Calculated properties

## In2O3 (amorphous), O atom (bonded to 3 In; 2.10 Å from the defect) at an O vacancy (charge +2; the missing O was bonded to 3 In; nearest metals In at 2.2 Å, In at 2.4 Å, In at 2.6 Å, In at 3.2 Å and In at 3.6 Å)
r²SCAN results
remark: such values missed their lab check; a learned potential made the glass
¹⁷O QCC (C_Q): -4.18 MHz
electric-field-gradient (EFG) asymmetry η: 0.78

## amorphous InGaZnO4 cooled from the melt at 270 K/ps, O atom (bonded to 2 In and 1 Ga; 3.02 Å from the defect) at an O vacancy (charge 0; the missing O was bonded to 2 In and 1 Zn; nearest metals Zn at 1.7 Å, In at 1.8 Å, In at 2.3 Å, Ga at 3.2 Å and Ga at 3.2 Å)
LAK on r2SCAN geometries results
remark: such values missed their lab check; a learned potential made the glass
¹⁷O QCC (C_Q): 4.66 MHz

## In-Ga-Zn oxide (amorphous, 1:1:2 metal atomic ratio), O atom (bonded to 3 In and 1 Zn; 2.23 Å from the defect) at an O vacancy holding two H (charge 0; as two H on metals; the missing O was bonded to 3 In and 1 Zn; nearest metals In at 2.1 Å, Zn at 2.3 Å, In at 2.5 Å, In at 2.6 Å and Zn at 3.4 Å)
LAK on r2SCAN geometries results
remark: such values missed their lab check; a learned potential made the glass; includes a lasting rearrangement of the glass
¹⁷O QCC (C_Q): 2.35 MHz

## In-Ga-Zn oxide (amorphous, 4:2:3 metal atomic ratio), O atom (bonded to 1 In and 2 Zn; to 1 In, 1 Ga and 2 Zn without the defect; 1.54 Å from the defect) at interstitial H (charge -1; as a hydroxyl; nearest metals Zn at 2.3 Å, Ga at 2.3 Å, Zn at 2.6 Å, Zn at 2.7 Å and In at 2.7 Å)
LAK on r2SCAN geometries results
remark: such values missed their lab check; a learned potential made the glass; metals trap two of the electrons, and in HSE06 such forms are almost never as stable as charge +1
¹⁷O QCC (C_Q): 3.50 MHz

## amorphous In-Ga oxide (In:Ga = 3:1), O atom (bonded to 4 In; 3.49 Å from the defect) at an O vacancy (charge 0; the missing O was bonded to 4 In; nearest metals In at 1.8 Å, In at 2.2 Å, In at 2.3 Å, In at 2.4 Å and Ga at 3.6 Å)
HSE06 on r2SCAN geometries results
remark: such values missed their lab check; a learned potential made the glass; the sign means little, as η is near 1
¹⁷O QCC (C_Q): 2.64 MHz

## amorphous Ga-Zn oxide (Ga:Zn = 1:1), O atom (bonded to 4 Zn; 3.59 Å from the defect) at an O vacancy (charge 0; the missing O was bonded to 1 Ga and 2 Zn; nearest metals Ga at 1.4 Å, Zn at 1.6 Å, Zn at 2.2 Å, Ga at 3.1 Å and Ga at 3.5 Å)
r²SCAN results
remark: such values missed their lab check; a learned potential made the glass
¹⁷O QCC (C_Q): -2.47 MHz
electric-field-gradient (EFG) asymmetry η: 0.55

## In-Ga-Zn oxide (amorphous, 2:1:2 metal atomic ratio), O atom (neighbours Zn at 1.97 Å (which has 3 O), Zn at 2.00 Å (4 O), Zn at 2.00 Å (5 O), In at 2.29 Å (5 O); 2.99 Å from the defect) at an O vacancy holding one H (charge +1; as H on metal; the missing O was bonded to 1 In, 1 Ga and 1 Zn; nearest metals Ga at 1.8 Å, Zn at 1.9 Å, In at 2.2 Å, In at 3.5 Å and Ga at 3.5 Å)
HSE06 on r2SCAN geometries results
remark: such values missed their lab check; a learned potential made the glass
¹⁷O QCC (C_Q): -3.53 MHz
electric-field-gradient (EFG) asymmetry η: 0.61

## Ga2O3 (amorphous), O atom (bonded to 3 Ga at 1.83 to 2.07 Å), quenched structure 3, no defects
r²SCAN results
remark: such values missed their lab check; a learned potential made the glass
¹⁷O QCC (C_Q): 4.30 MHz
electric-field-gradient (EFG) asymmetry η: 0.37

## amorphous In-Ga-Zn oxide (In:Ga:Zn = 1:3:6), O atom (neighbours Zn at 1.93 Å (which has 4 O), Zn at 1.97 Å (4 O), Zn at 1.98 Å (3 O), Zn at 2.01 Å (3 O); 1.94 Å from the defect) at an O vacancy holding one H (charge -1; as H on metal; the missing O was bonded to 1 Ga and 3 Zn; nearest metals Zn at 1.4 Å, Zn at 1.4 Å, Zn at 1.6 Å, Zn at 3.4 Å and Zn at 3.4 Å)
LAK on r2SCAN geometries results
remark: such values missed their lab check; a learned potential made the glass; metals trap two of the electrons, and in HSE06 such forms are almost never as stable as charge +1; the sign means little, as η is near 1
¹⁷O QCC (C_Q): -2.06 MHz
electric-field-gradient (EFG) asymmetry η: 0.87

## amorphous In-Ga-Zn oxide (In:Ga:Zn = 2:3:1), O atom (bonded to 2 In, 1 Ga and 1 Zn; 3.32 Å from the defect) at an O vacancy (charge +2; the missing O was bonded to 1 In, 1 Ga and 1 Zn; nearest metals In at 2.8 Å, Zn at 2.9 Å, Ga at 3.1 Å, In at 3.3 Å and Ga at 3.5 Å)
HSE06 on r2SCAN geometries results
remark: such values missed their lab check; a learned potential made the glass; includes a lasting rearrangement of the glass
¹⁷O QCC (C_Q): -2.82 MHz

## amorphous In-Ga-Zn oxide (In:Ga:Zn = 1:3:2), O atom (bonded to 1 Ga and 3 Zn; 3.13 Å from the defect) at an O vacancy (charge +2; the missing O was bonded to 1 In, 1 Ga and 2 Zn; nearest metals In at 2.4 Å, Zn at 2.5 Å, Zn at 2.8 Å, Ga at 3.0 Å and Ga at 3.3 Å)
r²SCAN results
remark: such values missed their lab check; a learned potential made the glass
¹⁷O QCC (C_Q): -2.97 MHz
electric-field-gradient (EFG) asymmetry η: 0.62

## amorphous In-Zn-O with In:Zn = 1:1, O atom (bonded to 3 In and 1 Zn at 2.10 to 2.28 Å) (the higher in coupling of 2 such), quenched structure 1, no defects
HSE06 on r2SCAN geometries results
remark: such values missed their lab check; a learned potential made the glass
¹⁷O QCC (C_Q): -2.43 MHz

## In-Ga-Zn oxide (amorphous, 5:1:6 metal atomic ratio), O atom (bonded to 2 In and 2 Zn at 1.98 to 2.30 Å), quenched structure 3, no defects
r2SCAN with semicore states results
remark: such values missed their lab check; a learned potential made the glass
¹⁷O QCC (C_Q): -2.27 MHz

## amorphous In-Zn-O with In:Zn = 1:2, O atom (bonded to 2 In and 1 Zn at 1.97 to 2.16 Å), quenched structure 1, no defects
HSE06 on r2SCAN geometries results
remark: such values missed their lab check; a learned potential made the glass
¹⁷O QCC (C_Q): 2.87 MHz

## In-Ga-Zn oxide (amorphous, 1:1:4 metal atomic ratio), O atom (bonded to 1 In and 2 Zn at 1.90 to 2.07 Å), quenched structure 4, no defects
r²SCAN results
remark: such values missed their lab check; a learned potential made the glass
¹⁷O QCC (C_Q): 4.75 MHz
electric-field-gradient (EFG) asymmetry η: 0.53

## amorphous In-Zn-O with In:Zn = 1:3, O atom (bonded to 2 In and 3 Zn; 2.58 Å from the defect) at an O vacancy (charge 0; the missing O was bonded to 2 In and 2 Zn; nearest metals Zn at 1.5 Å, In at 1.9 Å, In at 2.4 Å, Zn at 2.6 Å and Zn at 3.0 Å)
LAK on r2SCAN geometries results
remark: such values missed their lab check; a learned potential made the glass; it may ionize in a larger cell; includes a lasting rearrangement of the glass
¹⁷O QCC (C_Q): 1.62 MHz

## In-Ga-Zn oxide (amorphous, 1:2:1 metal atomic ratio), O atom (of a hydroxyl; neighbours Ga at 1.92 Å (which has 4 O), Ga at 1.99 Å (5 O); H at 0.981 Å; 0.98 Å from the defect) at interstitial H (charge +1; as a hydroxyl; nearest metals Ga at 2.4 Å, Ga at 2.4 Å, Ga at 2.7 Å, Ga at 2.8 Å and Ga at 3.2 Å)
LAK on r2SCAN geometries results
remark: such values missed their lab check; a learned potential made the glass; includes a lasting rearrangement of the glass; the sign means little, as η is near 1
¹⁷O QCC (C_Q): -6.01 MHz
electric-field-gradient (EFG) asymmetry η: 0.99

## amorphous In-Ga oxide (In:Ga = 1:1), O atom (bonded to 2 In and 2 Ga; 3.54 Å from the defect) at an O vacancy (charge 0; the missing O was bonded to 3 In and 1 Ga; nearest metals Ga at 1.8 Å, In at 1.8 Å, In at 2.2 Å, In at 2.5 Å and Ga at 3.3 Å)
LAK on r2SCAN geometries results
remark: such values missed their lab check; a learned potential made the glass
¹⁷O QCC (C_Q): 3.42 MHz

## In-Ga-Zn oxide (amorphous, 2:1:1 metal atomic ratio), O atom (bonded to 2 In, 1 Ga and 1 Zn; 2.97 Å from the defect) at an O vacancy holding one H (charge -1; as H on metal; the missing O was bonded to 3 In and 1 Zn; nearest metals Ga at 1.6 Å, In at 1.7 Å, In at 2.4 Å, Zn at 3.0 Å and In at 3.6 Å)
LAK on r2SCAN geometries results
remark: such values missed their lab check; a learned potential made the glass; metals trap two of the electrons, and in HSE06 such forms are almost never as stable as charge +1; the sign means little, as η is near 1
¹⁷O QCC (C_Q): 1.68 MHz

## amorphous In-Ga-Zn oxide (In:Ga:Zn = 4:1:1), O atom (bonded to 3 In at 2.05 to 2.11 Å), defect-free, quenched sample 3
r²SCAN results
remark: such values missed their lab check; a learned potential made the glass
¹⁷O QCC (C_Q): 4.67 MHz
electric-field-gradient (EFG) asymmetry η: 0.62